Calculated properties

low-density a-InGaZnO4 model with ρ = 5.53 g·cm⁻³, O atom (bonded to 1 Ga and 2 Zn; 3.61 Å from the defect) at an O vacancy (charge 0; the missing O was bonded to 1 In and 2 Ga; nearest metals Ga at 1.5 Å, In at 1.7 Å, Ga at 2.5 Å, Zn at 3.3 Å and In at 3.4 Å) by LAK on r2SCAN geometries (remark: such values missed their lab check; a learned potential made the glass) => ¹⁷O quadrupolar coupling constant C_Q 4.18 MHz